Simulation summary

compound  space group  functional  atomic volume [Å³ per atom]
RbNi2O4  P21/m  r2SCAN  13.1